Ba2Ag2ThSe5 [C2/m, #12] by r2SCAN+rVV10 → elastic shear modulus 20 GPa, Young's modulus 52 GPa
PrPd4Sb2 [P4_2/mnm, #136] by r2SCAN → elastic shear modulus 39 GPa, Young's modulus 106 GPa
Gd2GaSbO7 [Imma] by r2SCAN → elastic shear modulus 99 GPa, Young's modulus 252 GPa
Ta3AlC [Cmcm, #63] by r2SCAN → elastic shear modulus 109 GPa, Young's modulus 281 GPa
YSc2 [R-3m, #166] by r2SCAN → elastic shear modulus 31 GPa, Young's modulus 77 GPa
ScCuIn2 [Cmcm, #63] by r2SCAN+rVV10 → elastic shear modulus 43 GPa, Young's modulus 112 GPa
NaTaN2 [Fd-3m, #227] by r2SCAN → elastic shear modulus 142 GPa, Young's modulus 338 GPa
MgInGaTe4 [I-4, #82] by r2SCAN → elastic shear modulus 16 GPa, Young's modulus 39 GPa
VWNi6 [Pmm2] by r2SCAN → elastic shear modulus 99 GPa, Young's modulus 263 GPa
MgGa2 [Pbam, #55] by r2SCAN → elastic shear modulus 19 GPa, Young's modulus 51 GPa
Ba3VO6 [Cmc2_1, #36] by r2SCAN → elastic shear modulus 19 GPa, Young's modulus 50 GPa
NbTe5 [Cmcm] by r2SCAN+D4 → elastic shear modulus 9 GPa, Young's modulus 23 GPa